First-principles data

At the DFT-r2SCAN level, Zn substituting for Fe in FePt6Cu (space group P4/mmm) (1 in 4) shows a lattice constant a of 3.880 Å, a lattice constant c of 7.729 Å, a mean distance from the doped site to its 12 nearest neighbours of 2.747 Å and a change in volume per atom of 0.050 %.